Simulation summary

Li<sub>5</sub>Sc<sub>3</sub> intermetallic (Cmmm, No. 65) by DFT-HSE06 => bulk modulus 29 GPa
scandium indium gallium nitride ScIn<sub>4</sub>GaN<sub>6</sub> (Cm, No. 8), neutral In vacancy (VIn) (site 3 of 4), 36-atom cell by DFT-HSE06 => average outward relaxation of the first-neighbor shell around the defect 0.161 Å, maximum host-atom displacement 0.237 Å
cesium rhodium nickel sulfide Cs<sub>2</sub>Rh<sub>2</sub>NiS<sub>4</sub>, slab model of the (110) surface, about 8 Å thick (on the ordered crystal's own axes), with Se for the outermost S by DFT-r2SCAN => density of states within about 0.2 eV of the Fermi energy 0.624 states/eV per atom, spin polarisation in the vicinity of the Fermi level -38.28 %, maximum spin magnetic moment on a single atom 0.568 Bohr magnetons
TiNbAl2 (I-4m2) by BEEF-vdW => density of states within about 0.4 eV of the Fermi energy 0.670 states/eV per atom
hafnium germanide HfGe (Cmcm, No. 63), (010) face, 10.0 Å film by r2SCAN+D3(BJ)+SOC => E<sub>vac</sub> − E<sub>F</sub> 3.78 eV
indium gallium phosphide In<sub>5</sub>GaP<sub>6</sub> (C2, No. 5) by SevenNet-0 (machine-learned potential) => atomic volume 25.4 A^3/atom
Mg2Si3O8 (C2/m), (110) surface, 4.7 Å film by optB88-vdW (remark: doubtful: it includes the strain energy of another functional's geometry) => surface energy per unit area 1.22 J m-2
CaGa4O7 (C2/c), B substituting for Ga (site 2 of 2), 1 in 16 by DFT-PBEsol => ΔE<sub>sub</sub> -0.78 eV
rhodium gallium germanide Rh<sub>2</sub>Ga<sub>2</sub>Ge (P-3m1, No. 164), Pb on the Ga site (PbGa), 1 in 12 by DFT-r2SCAN => ΔE<sub>sub</sub> 1.00 eV
W<sub>3</sub>Mo<sub>3</sub>Al<sub>2</sub> intermetallic (Pmm2, No. 25), Hf on the W site (HfW) (site 1 of 2), 1 in 12 by MACE-MPA-0 (machine-learned potential) => ΔE<sub>sub</sub> -0.03 eV
hafnium zirconium molybdenum germanide HfZrMoGe<sub>2</sub> (Cmmm, No. 65) by DFT-PBEsol => atomic volume 17.3 A^3/atom
Mg5Zn3O8 (I4/mmm) by DFT-HSE06 => calculated maximum gap around the Fermi energy 3.933 eV, calculated energy gap between occupied and unoccupied states 3.933 eV
BaAgBi intermetallic (P4/nmm, No. 129), (100) face, 12.4 Å film by DFT-r2SCAN => valence band maximum below the vacuum level 3.20 eV
MgSn<sub>2</sub> intermetallic (C2/m, No. 12), (110) face, 9.2 Å film by DFT-PBEsol => E<sub>vac</sub> − E<sub>F</sub> 3.85 eV
zinc rhenium fluoride ZnReF<sub>6</sub> (R-3, No. 148), Cd on the Zn site (CdZn), 1 in 4 by DFT-HSE06 (remark: doubtful: it includes the strain energy of another functional's geometry) => ΔE<sub>sub</sub> 0.59 eV
Cd<sub>8</sub>Se<sub>3</sub>Te<sub>5</sub> (Cm, No. 8), Mn on the Cd site (MnCd) (site 5 of 5), 1 in 16 by DFT-HSE06 => ΔE<sub>sub</sub> -0.35 eV